PBEsol gives niobium at a substitutional site in aluminum (Al) (remark: this method missed its lab check) a triply degenerate eigenvalue of the elastic dipole tensor (> 0 for dilatation of the crystal) of 0.1 eV. PBEsol ΔSCF on r²SCAN+rVV10 geometries gives a surface O atom (bonded to 3 Al, and to In of the adsorbate; 0.2 Å below the adsorbate-free surface's top heavy atom; one of 3 alike) beside reacted InMe3 (split into CH3In (on O) and 2 × CH3 (on Al)) on clean α-Al2O3(0001) surface (adsorption density 0.73 nm⁻²) (remark: its lab check passed, but had no case like this; other products may be lower) an EB(O 1s) (adsorbate-free surface E_vac = 0, calibrated to one experimental line) of 535.96 eV and an O 1s relative binding energy (substrate line set to zero) of 0.49 eV. r2SCAN gives interstitial H in amorphous In-Ga-Zn oxide (In:Ga:Zn = 4:2:3) (charge -1, as a hydroxyl whose O is bonded to In at 2.24 Å, In at 2.26 Å, In at 2.32 Å, with the next O 1.78 Å from H) (remark: a learned potential made the glass; this method's wavenumbers just missed their lab check) an O-H stretching vibration wavenumber without anharmonic correction of 3355 cm-1, an oxygen–hydrogen bond length of 0.984 Å and a Bader charge on H of 0.59 e. HSE06 on r²SCAN geometries gives an O atom (bonded to 2 In, 1 Ga and 1 Zn; 2.87 Å from the defect) at an O vacancy (charge +2; the missing O was bonded to 2 In and 2 Zn; nearest metals Zn at 2.2 Å, Zn at 2.4 Å, In at 2.5 Å, In at 2.7 Å and Ga at 2.9 Å) in amorphous multicomponent oxide with In, Ga and Zn cations in a mole ratio of 2:1:1 (remark: such values missed their lab check; a learned potential made the glass; includes a lasting rearrangement of the glass) a NQCC C_Q for ¹⁷O of 2.49 MHz. scalar-relativistic LDA predicts that a single gas-phase pair of neutral As and Ir atoms (lowest state found, referenced to the free atoms) (remark: not checked against measurements; lacks spin-orbit coupling, which matters here) has an interaction energy at a separation of 1 Å of 193.1 eV, an interaction energy at a separation of 1.1 Å of 119.0 eV, an interaction energy at a separation of 1.2 Å of 71.51 eV, an interaction energy at a separation of 1.3 Å of 41.65 eV, an interaction energy at a separation of 1.4 Å of 22.82 eV and an interaction energy at a separation of 1.5 Å of 10.92 eV. r²SCAN+rVV10 gives a slab model of the antipolar orthorhombic Pbca Hf0.5Zr0.5O2 (211) surface (free-standing, 2 cation layers) (pristine surface, alternating planes of hafnium and zirconium, indexed using lattice parameters 10.0, 5.2 and 5.1 Å) (remark: not checked against measurements; it may have no barrier to the lower form; only metastable; the k-mesh can miss a band edge) an electron affinity χ referenced to the bulk CBM on the side with the higher vacuum level of 2.91 eV and a depth of the bulk conduction band minimum below vacuum on the lower-vacuum-level side of 2.87 eV. HSE06 predicts that a Si dangling bond (backed by three Si, a centre of the Pb family) with added H near the interface of Si4O5N2 on Si(001) (0.9 Å into the Si from interface 1) (remark: one site in one model; shallow levels aren't counted; a lower structure may be missing) has a stable defect charge state q from VBM to CBM of Si of 0.00 e. ωB97M-V//ωB97X-D3(BJ) predicts that gaseous Ni(CO)4 (name: tetracarbonylnickel) (remark: not checked against measurements; the ion is at best metastable) has an adiabatic electron affinity (EA_a) of -0.07 eV and an anion VDE of 0.74 eV. PBEsol ΔSCF on HSE06 geometries gives a Si atom (bonded to 4 O at 1.59 to 1.71 Å; 2.1 Å from the defect's centre; 1.6 Å into the amorphous SiO2 from the interface) at an O vacancy (charge +2; 0.3 Å into the amorphous HfO2 from the interface) in a stack of non-crystalline HfO2 layer over a non-crystalline SiO2 underlayer (remark: atoms' shifts narrowly missed their lab check; one small model of the interface; includes a wider rearrangement of the stack; atoms move off their sites; the frozen core made Si's shifts 12% too large in test molecules) a Si 2p chemical shift from the average binding energy in the bulk-like region of the amorphous SiO2 in the absence of the defect of 1.40 eV, a ΔE_init(Si 2p) relative to the mean binding energy inside defect-free a-SiO2 of 1.58 eV and a final-state shift ΔEFS(Si 2p) vs. the mean line inside a-SiO2 without the defect of -0.18 eV. PBEsol on r²SCAN+rVV10 geometries predicts that a vacuum-separated HfO2 (011) slab containing 8 cation planes and constructed from the non-centrosymmetric orthorhombic structure (space group Pca2_1) (bulk P ∥ c, 1 × [substitutional N_O on the +P face, H⁺(ads) on the −P face] per 37 Å² cell) (remark: not checked against measurements) has a γ_surf (mean of both faces, relative to the crystal and free NH3 and H2O at 0 K) of 1.80 J/m², an energy above the monoclinic bulk (space group P21/c), with NH3 and H2O referenced to the free molecules at 0 K of 581.8 meV per cation and a parent-crystal ΔE vs. bulk monoclinic (P21/c) of 60.0 meV per cation. rev-vdW-DF2//r²SCAN+rVV10 gives the reaction Si3H8(g) → SiH(SiH3)2* + H* (dissociative adsorption) at two top atoms that surface each other across a trough (bare Si and bare Si) on hydrogen-passivated silicon (110) surface outside the reaction site (1.25 nm² supercell) (remark: not checked against measurements) a pre-reaction adsorption energy, negative when bound of -0.54 eV and a reaction energy from separated reactants to product of -2.58 eV. B3LYP-D4/C-PCM gives aqueous-phase Si–H bond scission by HF in the native silicon oxide model cluster Si(OSiH3)3-H (3 additional explicit water molecules, 1 M etchant, associative mechanism) (remark: this method missed its lab check) a free energy rise between the two structures that determine the ωB97M-V barrier (25 °C) of 101.0 kJ/mol. BEEF-vdW on rescaled rev-vdW-DF2 geometries gives Ag_Nb in Nb(110) (site depth 4.6 Å) (remark: the same calculation in rev-vdW-DF2 missed its lab check on pure metals) a substitutional formation energy E_form (Ag supplied by solid silver, Nb removed to solid niobium) of 0.68 eV. PBE0-D3(BJ) gives the gas-phase reaction PdBr → Pd + Br a Pd-Br bond length to the leaving ligand in the reactant of 2.358 Å, a sum of Wiberg-Mayer bond orders to the leaving ligand of 0.81, a reciprocal of the compliance constant of the bond that breaks of 180 N/m, a Q_Bader(L), L = leaving ligand, reactant geometry of -0.43 e and a De (frozen fragment geometries) of 258 kJ/mol. binary-encounter-Bethe (BEB) theory on Hartree-Fock orbitals with an ωB97M-V threshold predicts that gaseous Ge(NHMe)4 (name: tetrakis(methylamino)germane) (remark: not checked against measurements) has a total ionization cross section at an incident electron energy of 70 eV of 24.0 Å², a total ionization cross section at an incident electron energy of 100 eV of 23.5 Å², a total ionization cross section at an incident electron energy of 200 eV of 18.7 Å², a total ionization cross section at an incident electron energy of 500 eV of 11.0 Å² and a total ionization cross section at an incident electron energy of 1000 eV of 6.65 Å². r2SCAN predicts that an O atom (bonded to 4 Zn; 2.87 Å from the defect) at an O vacancy holding one H (charge -1; as H on metal; the missing O was bonded to 1 In, 2 Ga and 1 Zn; nearest metals Ga at 1.7 Å, Ga at 1.7 Å, Zn at 1.9 Å, In at 2.6 Å and Ga at 3.2 Å) in amorphous multicomponent oxide with In, Ga and Zn cations in a mole ratio of 1:3:6 (remark: not checked against measurements; a learned potential made the glass; metals trap two of the electrons, and in HSE06 such forms are almost never as stable as charge +1; without the cell's charged background, about 0.2 eV higher per unit of positive charge; with the core hole its sign may differ) has an initial-state O 1s core-level shift (CLS) from the mean O binding energy in the defect-free film of -0.05 eV and a change in the atom's initial-state O 1s binding energy on introducing the defect of -0.02 eV. r²SCAN+rVV10 with PBEsol's Born charges and ε∞ predicts that perovskite BaTiO3 with 1 Al for Ti and 1 Ta for Ti in 8 formula units (lowest arrangement found, stress-free, space group Cm, pseudocubic axes a ≤ b ≤ c, single domain at 0 K and fixed strain) (remark: this method missed its lab check; the cell is polar, so this may be a frozen ferroelectric's response) has a static relative permittivity εr (lowest principal value) of 37.4, an intermediate principal component of the diagonalized static dielectric tensor of 67.1 and a largest eigenvalue of the static dielectric tensor of 72.9. ωB97M-V//ωB97X-D3(BJ) gives the gas-phase dissociation Ru(EtCp)Et(CO)2⁻ → Ru(EtCp)(CO)2⁻ + C2H5 (remark: not checked against measurements) a dissociation energy at 0 K of 0.61 eV. r²SCAN-D4/SMD//B3LYP-D4 gives the aqueous cleavage of the Si-N bond of Si(NH2)2-NH in the ring Si(NH2)2NH(SiH2NH)2 (a cluster model of silicon nitride) by HF with H3O⁺ (microsolvated by 3 additional H2O, c(preassociated etchant) = 1 mol/L, associative path) (remark: this method missed its lab check; probably overstates the barrier, as another protonated group would leave first; another path, with a much lower barrier, may be taken instead; ωB97M-V's Si-N barriers are far below those from measured etch rates) a ΔG‡(25 °C, largest rise from reactants or any earlier minimum) of 23.0 kJ/mol and a log10(k_Eyring/s⁻¹) per bond at 25 °C with 1 mol/L pre-associated etchant of 8.8. transition-state theory on r²SCAN+rVV10 gives the reaction O-[C4H12NSi]* + WF6 → O-WF5* + [C4H12NSi]F at a full inhibitor layer of bis(dimethylamino)dimethylsilane (bound by SiMe2(NMe2)2 + H* → SiC4H12N* + C2H7N; 2.1 per nm²), less one molecule per cell, on amorphous SiO2 with 4.1 OH/nm² (supercell area 1.45 nm², p_gas = 10 Pa) (remark: not checked against measurements; one patch of a glass that a learned potential made; the reference layer relaxed to a lower form; the slab has a lower form; with estimated vibrations) a base-10 logarithm of the per-site net rate in s⁻¹ at 250 °C, assuming no competing reactions of -15.8, a base-10 logarithm of the per-site net rate in s⁻¹ at 400 °C, assuming no competing reactions of -12.4 and a base-10 logarithm of the per-site net rate in s⁻¹ at 550 °C, assuming no competing reactions of -10.2. PBEsol predicts that anatase-type TiO2 with Ti-site co-doping by 1 Mg and 2 Ta per 16 formula units (lowest-energy configuration in the search, zero-stress geometry, symmetry P-4m2, a ≤ b along the parent anatase axes) (remark: not checked against measurements) has an a-axis length of 3.789 Å, a b of 3.789 Å, a lattice parameter c of 9.664 Å and a cell volume per formula unit of 34.68 Å³. rev-vdW-DF2 gives the reaction CH3C(CH)O(a) → CH3C(C)O(a) + H(a) on RhSi(011) in the MnP structure with Si termination (axes b < a < c) a stretched C-H bond length in the TS geometry (bond breaking) of 1.64 Å, an imaginary frequency of the transition state (magnitude, rigid slab) of 768 cm-1, a net QTAIM charge on the adsorbate in the transition state of -1.54 e and a zero-point vibrational energy correction to the forward reaction barrier of -0.16 eV. harmonic transition-state theory on r²SCAN+rVV10//rev-vdW-DF2 predicts that the reaction CH3O* → CH3* + O* on Si-terminated PtSi(011) (axes b < a < c) (remark: the same calculation in rev-vdW-DF2 missed its lab check on barriers; the surface itself rearranges) has a lg(k_rev/s⁻¹) at 300 °C, site-normalised, unit coverages of -13.2. ωB97X-D3(BJ) predicts that the gas-phase reaction Al(CH3CH(CH3)O)(CH3)2 + Si(OH)(NH2)3 → Al(OSi(NH2)3)(CH3)2 + CH3CH(CH3)OH (second reactant: a molecular model of a silanol on nitride; surface modeled: silicon nitride) has a length of the newly formed H–O bond in the second product of 0.96 Å and a Mayer bond order of the second product's new hydrogen–oxygen bond of 0.98.